DFT results

Within r2SCAN, LaAu4GaAl8 (I4/mmm) is found to have a D(EF) with spin-orbit interaction of 0.27 per eV per atom. La4CoPt (C2/c) was studied in r2SCAN, where its D(EF) with spin-orbit interaction equals 0.89 per eV per atom and its SOC-corrected cohesive energy equals 4.62 eV per atom. Within r2SCAN, ordered HfNiCuIn0.5Al0.5 (P-4m2) is found to have a D(EF) with spin-orbit interaction of 0.40 per eV per atom. Within r2SCAN, Ni6IrZn3 (P2_1/m) is found to have a D(EF) with spin-orbit interaction of 0.76 per eV per atom and a SOC-corrected cohesive energy of 3.96 eV per atom.